Se on W's site in free-standing monolayer 2H-WSe2 by r²SCAN+rVV10 -> most stable charge with Fermi level in mid gap 0.00 e
Pd on S's site in free-standing monolayer 2H-MoS2 by rev-vdW-DF2 -> most stable charge with Fermi level in mid gap 0.00 e
V substituting for W in a free-standing 2H-WS2 monolayer by HSE06 -> most stable charge with Fermi level in mid gap -1 e, highest stable charge 0.00 e, lowest stable charge -1 e
W adatom defect in free-standing monolayer MoTe2 (2H phase) by HSE06 (remark: a charge is only barely stable) -> most stable charge with Fermi level in mid gap 0.00 e, highest stable charge 1 e, lowest stable charge -1 e
interstitial Ti inside the layer in free-standing monolayer 1T-HfS2 by dielectric-dependent range-separated hybrid r²SCAN (remark: a further charge may be stable) -> most stable charge with Fermi level in mid gap 2 e, highest stable charge 2 e, lowest stable charge 0.00 e
C_BV_N in an unsupported honeycomb BN monolayer (h-BN) by HSE06 -> most stable charge with Fermi level in mid gap 0.00 e, highest stable charge 1 e, lowest stable charge -1 e
Si interstitial embedded within the layer of free-standing monolayer MoSi2N4 by dielectric-dependent range-separated hybrid r²SCAN -> most stable charge with Fermi level in mid gap 0.00 e, highest stable charge 1 e, lowest stable charge -1 e
Ni adatom defect in free-standing monolayer MoSe2 (2H phase) by r²SCAN+rVV10 -> most stable charge with Fermi level in mid gap 0.00 e
vacancy of P beside a vacancy of P across the layer in free-standing monolayer phosphorene by HSE06 -> most stable charge with Fermi level in mid gap 0.00 e, only stable charge 0.00 e
Br on S's site in free-standing monolayer GaS by dielectric-dependent range-separated hybrid r²SCAN -> most stable charge with Fermi level in mid gap 1 e, highest stable charge 1 e, lowest stable charge -1 e
iridium atom replacing platinum in a free-standing 1T-PtSe2 monolayer by r²SCAN+rVV10 -> most stable charge with Fermi level in mid gap -1 e